Simulation summary

At the r2SCAN+D3(BJ) level, SrCd2As2O8 (R-3, rhombohedral) (remark: doubtful) shows a hole effective mass mh* harmonically averaged over directions of 3.925 m0. At the BEEF-vdW level, MoW3O12 (P1, triclinic) shows a hole effective mass mh* harmonically averaged over directions of 1.879 m0 and an energy of mixing ΔE_mix (reference states: WO3 and MoO3, both in space group P21/c) of 3.977 meV/atom. According to vdW-DF-C09, RbHgAuS2 (Cmme, orthorhombic) (remark: doubtful: it relaxed to a cell whose proportions differ from the given one's by over 8%) has a hole effective mass mh* harmonically averaged over directions of 0.548 m0. At the HLE17 level, Mg3CdHg2Te6 (C2/m, monoclinic) (remark: doubtful) shows a hole effective mass mh* harmonically averaged over directions of 0.782 m0. According to r2SCAN+rVV10, Cd2HgZnTe4 (Pmm2, orthorhombic) has a hole effective mass mh* harmonically averaged over directions of 0.167 m0. According to r2SCAN meta-GGA, CuInGeTe3Se (P1) has a hole effective mass mh* harmonically averaged over directions of 0.241 m0. At the DFT (PBEsol) level, RbCu3TeSe (P3m1, trigonal) shows a hole effective mass mh* harmonically averaged over directions of 0.462 m0, a Voigt–Reuss–Hill shear modulus of 9.87 GPa, an isotropic Young's modulus in the Voigt–Reuss–Hill (VRH) scheme of 25.08 GPa, a C11 of 38.51 GPa and a C12 of 11.61 GPa. According to DFT (PBEsol), Mg2Nb2O7 (C2/m, monoclinic) has a hole effective mass mh* harmonically averaged over directions of 1.527 m0, a Voigt–Reuss–Hill shear modulus of 33.43 GPa, an isotropic Young's modulus in the Voigt–Reuss–Hill (VRH) scheme of 91.00 GPa, a Voigt-Reuss-Hill Poisson ratio ν_VRH of 0.361 and a polycrystalline longitudinal sound velocity of 6.284 km/s. At the DFT (PBEsol) level, MgZn3Se4 (Pm) shows a hole effective mass mh* harmonically averaged over directions of 0.318 m0, a Voigt–Reuss–Hill shear modulus of 23.05 GPa, an isotropic Young's modulus in the Voigt–Reuss–Hill (VRH) scheme of 61.25 GPa, a Voigt-Reuss-Hill Poisson ratio ν_VRH of 0.329 and a polycrystalline longitudinal sound velocity of 4.345 km/s. At the r2SCAN+rVV10 level, BaSn2F6 (Immm, orthorhombic) (remark: doubtful) shows a hole effective mass mh* harmonically averaged over directions of 1.875 m0. At the mBJ level, Cs2PbS2O8 (R-3m, rhombohedral) shows a hole effective mass mh* harmonically averaged over directions of 3.008 m0. According to AK13, ZrHf2S2Se4 (P-3m1, trigonal) has a hole effective mass mh* harmonically averaged over directions of 0.362 m0. At the r2SCAN meta-GGA level, SnGe2Si6C (Cm) shows a hole effective mass mh* harmonically averaged over directions of 0.198 m0, a maximum zone-centre vibrational frequency of the computational cell of 626.9 1/cm and an energy of mixing ΔE_mix (reference states: Ge3Si6C and Sn3Si6C, both in space group Cm) of -34.61 meV/atom. At the TASK level, LiAgCaPbBr6 (R3, rhombohedral) (remark: doubtful) shows a hole effective mass mh* harmonically averaged over directions of 4.269 m0. According to LDA (VWN), ZnMoN2 (P63/mmc) (remark: doubtful: the gap is so narrow that the bands may be inverted) has a hole effective mass mh* harmonically averaged over directions of 0.815 m0. At the optB88-vdW level, Lu2S2Te (Immm, orthorhombic) shows a hole effective mass mh* harmonically averaged over directions of 0.317 m0. At the DFT-LDA level, Rb3PSe4 (I-43m) shows a hole effective mass mh* harmonically averaged over directions of 1.244 m0. According to DFT-LDA, K2Sn2Se5S (P1, triclinic) has a hole effective mass mh* harmonically averaged over directions of 1.102 m0 and an energy of mixing ΔE_mix (reference states: KSnS3 and KSnSe3, both in space group P-1) of 8.611 meV/atom. At the DFT (PBEsol) level, RbKSeS (P3m1, trigonal) (remark: doubtful: two programs disagree under PBEsol) shows a hole effective mass mh* harmonically averaged over directions of 1.791 m0. At the DFT (PBEsol) level, Pb5S4Se (R3m) shows a hole effective mass mh* harmonically averaged over directions of 0.624 m0, a C11 of 62.47 GPa, a C12 of 55.96 GPa, a C13 of 6.88 GPa and a C33 of 22.22 GPa. According to r2SCAN+D3(BJ)-ATM, Cd4Zn2STe5 (P3m1, trigonal) has a hole effective mass mh* harmonically averaged over directions of 0.256 m0. According to HSE06 hybrid DFT, NaCu3O2 (P2, monoclinic) (remark: doubtful) has a hole effective mass mh* harmonically averaged over directions of 1.123 m0. At the MS0 level, K2I3Cl (P-1) (remark: doubtful) shows a hole effective mass mh* harmonically averaged over directions of 0.693 m0. At the DFT-LDA level, SrSnSe2 (Cm, monoclinic) (remark: doubtful: the gap is so narrow that the bands may be inverted) shows a hole effective mass mh* harmonically averaged over directions of 0.103 m0. At the r2SCAN meta-GGA level, Ga4C3 (R-3m, rhombohedral) shows a hole effective mass mh* harmonically averaged over directions of 0.365 m0. At the mBJ level, Ge2SeS (Cm) shows a hole effective mass mh* harmonically averaged over directions of 0.914 m0. According to r2SCAN meta-GGA, CdThF6 (Fm-3m, cubic) has a hole effective mass mh* harmonically averaged over directions of 1.032 m0. At the r2SCAN+rVV10 level, In2PbBr6 (R3, rhombohedral) shows a hole effective mass mh* harmonically averaged over directions of 2.472 m0. At the DFT (PBEsol) level, RbBiSe2 (R-3m, rhombohedral) (remark: doubtful) shows a hole effective mass mh* harmonically averaged over directions of 0.737 m0. At the DFT (PBEsol) level, SrSbO3 (R-3, rhombohedral) shows a hole effective mass mh* harmonically averaged over directions of 0.921 m0 and a maximum zone-centre vibrational frequency of the computational cell of 591.0 1/cm. At the DFT-LDA level, InGa6P7 (Imm2, orthorhombic) shows a hole effective mass mh* harmonically averaged over directions of 0.218 m0. At the DFT-LDA level, Al7InO12 (Pm, monoclinic) shows a hole effective mass mh* harmonically averaged over directions of 3.253 m0.